DFT results

Crystal, System, Theory, Remark, Result
encounter complex of MoF5 and HN(CH3)2 in the gas-phase protolysis yielding Mo(N(CH3)2)F4 and HF, S = 1/2, ωB97M-V//ωB97X-D3(BJ), not checked against measurements, H − H(separated reactants) at 298 K -155.3 kJ/mol
"indium zinc oxide (amorphous, 1 In per 2 Zn)", "Zn atom (bonded to 4 O; 3.82 Å from the defect) at an O vacancy with one H 2.6 Å away (charge -1; as H on metal; the missing O was bonded to 2 In and 1 Zn; the metals nearest to the vacant site are Zn at 1.7 Å, In at 1.7 Å, In at 1.9 Å, In at 3.2 Å and Zn at 3.7 Å)", DFT-r2SCAN, "not checked against measurements; a learned potential made the glass; metals trap two of the electrons, and in HSE06 such forms are almost never as stable as charge +1; without the cell's charged background, about 0.2 eV higher per unit of positive charge; with the core hole its sign may differ", Zn 1s BE shift (initial state only) vs. mean Zn BE of the defect-free film -0.21 eV; initial-state zinc 1s core-electron binding energy minus that of the same atom without the defect -0.31 eV
zincblende boron phosphide, tellurium-on-phosphorus substitution (Te_{P}), r2SCAN with HSE06 band edges, a further charge may be stable; this method missed its lab check, "maximum stable charge state, q_max 1 e; minimum stable charge state 0.00 e"
cubic cadmium telluride, "phosphorus–arsenic complex (P_{Te}–As_{Te}), charge +2, C1 symmetry, further mode above the host's phonon bands: the 2nd highest of 4 calculated, largest on a Cd with 3 Te as neighbours", DFT-r2SCAN, "the defect has a further local mode, which wasn't calculated", ν_harm 173 1/cm
4H-silicon carbide, "nitrogen–silicon complex (N_{i}–Si_{C}), polytype 4H, defect charge +1, local symmetry C1", RPBE at r2SCAN's lattice, -, "interatomic distance d_N–Si from the defect N, averaged over 3 adjacent Si atoms 1.715 Å"
alpha-bismuth selenide, "lithium interstitial (Li_{i}), each chemical potential set to the energy per atom of the pure element", rev-vdW-DF2 with HSE06 band edges, a lower state may be missing; not checked against measurements, defect formation energy at mid-gap -1.76 eV; favored charge state for the Fermi level at the gap center 1 e
the third transition state in the aqueous cleavage of the Si-N bond of Si(CH3)2(NH2)-NHSiH3 (a cluster model of SiCN) by HF2⁻ with NH4⁺, "3 further explicit waters, etchant at 1 mol/L, its parts already together, associative path; at this point: Si-N breaks", ωB97M-V/SMD//B3LYP-D4, -, WBI(Si–N_leaving) 0.16; charge of the central Si in Knizia's intrinsic atomic orbital scheme 1.69 e; IAO charge on the leaving N -1.00 e
pristine (-111) facet of m-ZrO2, "C atom (in C12H10Co2O6; bonded to O and Co; one of 5 alike) of reacted dicobalt hexacarbonyl tert-butylacetylene (rearranged), 0.75 nm⁻² coverage", r2SCAN ΔSCF on r2SCAN+rVV10 geometries, not checked against measurements; other products may be lower, "initial-state part of the C 1s shift (relative to C bonded to O and Co in gaseous CCTBA, a mean over 6 such atoms) 0.73 eV"
interstitial F at the coincidence interface of Si-terminated CoSi2(111) with β-Si3N4(0001), "one solute per 0.49 nm² of interface, lattice-matched at 4:1 surface cells with a 0° twist, mismatch strain of -1.2% and -1.2% taken up by Si3N4", DFT-r2SCAN, "not checked against measurements; an idealized interface, with no sites tried inside the Si3N4; depends on the coverage, as the cell is narrow; may not be fully relaxed; the fracture surfaces are metastable; includes a transfer of charge that parted faces wouldn't have", "free-surface segregation energy from its most stable form, which pushes one Co off its site into an interstice, in bulk CoSi2 (negative if bound) (solute on the Si3N4 fracture surface) -3.81 eV"
iridium at the Σ5 (310)[001] symmetric tilt grain boundary in bcc molybdenum, "lowest-energy site, one solute atom per 0.78 nm²", DFT-r2SCAN, -, closest Ir-Mo separation at the solute atom 2.54 Å; QTAIM charge of the Ir solute -1.33 e; Voronoi cell volume of the Ir solute 16.3 Å^3
"attack of aqueous F⁻, accompanied by NH4⁺, on SiO2 (modeled by the Si(OSiH3)3-OH cluster) with rupture of the Si–O bond", "3 extra explicit H2O, [preassociated etchant] = 1 M, associative mechanism", ωB97M-V/SMD//B3LYP-D4, this method missed its lab check; the change with temperature is unreliable, "Gibbs energy of activation at 80 °C taken as the largest increase from the reactants or any preceding minimum 68.1 kJ/mol; log₁₀(k_TST/s⁻¹) per bond (80 °C, [preassociated etchant] = 1 M) 2.8"
(CH3)2NNH2 adsorbed on the (111) face of iridium after preadsorption of 1.9 C5H4CH3 groups per nm², periodic surface cell of 1.61 square nanometres, optB88-vdW//rev-vdW-DF2, the same calculation in rev-vdW-DF2 missed its lab check on clean surfaces; the clean surface's cell may differ in width, "E_ads − E_ads(clean surface), positive if weaker 0.39 eV"
Sn at the coincidence-site interface formed by joining Cu(111) to Mo(110), "interfacial solute density of one atom per 1.11 nm², 10:8 surface cells in coincidence at 5.3°, molybdenum layer strained by 0.3% and -1.7%", DFT-PBEsol, "the same calculation in r2SCAN missed its lab check; an idealized interface, with no sites tried inside the Mo; the conductor would break within itself first", "Rice-Wang ΔW_sep per solute, solute retained on the cleaved Cu surface (< 0 embrittling) -1.08 eV"
"O-vacancy–2F complex near the Al2O3/In0.5Ga0.5As(001) interface, In0.5Ga0.5As cation-terminated", "0.1 Å below interface 1 on the In0.5Ga0.5As side, top Al2O3/cation-terminated In0.5Ga0.5As(001) interface", HISS, one site in one model; shallow levels aren't counted; a nearby site is lower; a lower state of another sort isn't counted, charge state stable throughout the band gap of In0.5Ga0.5As 0.00 e
short-circuited CoAl(001)/wz-Zn0.67Mg0.33O(0001)/CoAl(001) heterostructure with each electrode terminated by its Al plane, "8 cation planes thick, ordered alloy with zigzag chains of the rarer cation, CsCl-type CoAl strained to fit the film, single domain, at the interface that the polarization points toward", r2SCAN+rVV10, not checked against measurements; an interface reacted; the film reconstructed here, number of contacts per unit area between film O and electrode Al atoms 7.3 per nm²; closest O(film)···Al(electrode) contact 1.78 Å; mean contact distance d(O_film–Al_electrode) 1.82 Å; number of contacts per unit area between film Zn and electrode Al atoms 8.6 per nm²; closest Zn(film)···Al(electrode) contact 2.62 Å; mean contact distance d(Zn_film–Al_electrode) 2.72 Å
perovskite SrHfO3 with 2 In for Hf and 1 O vacancy in 8 formula units, "lowest arrangement found, stress-free, space group Pm", HSE06 on r2SCAN+rVV10 geometries, not checked against measurements, computed VBM–CBM gap 3.74 eV